Task: estimate the MS-B86bl result for cadmium at the lithium position (Cd_Li) in KLi2AcBi2 (P-3m1, no. 164) (1/8 substitution) (remark: doubtful: it includes the strain energy of another functional's geometry).
Answer: ΔE_sub 0.81 eV

Q: What does DFT-HSE06 give for the (001) surface of SrBiBS4 (C2/m) (14.6 Å film)?
A: The theoretical E_gap is 2.68 eV.

Q: What does PBEsol+SOC give for CoPt7 (Fm-3m)?
A: The near-Fermi-level density of states (DOS, window half-width ≈ 0.4 eV) is 1.378 states/eV per atom, the highest spin magnetic moment among all atomic sites is 2.044 Bohr magnetons and the magnitude of the largest atomic orbital magnetic moment is 0.048 Bohr magnetons.

Q: What does DFT-r2SCAN give for ErPdAsP (P4/nmm, no. 129)?
A: The near-Fermi-level density of states (DOS, window half-width ≈ 0.2 eV) is 0.871 states/eV per atom, the spin polarization near the Fermi level is -17.91 % and the highest spin magnetic moment among all atomic sites is 2.842 Bohr magnetons.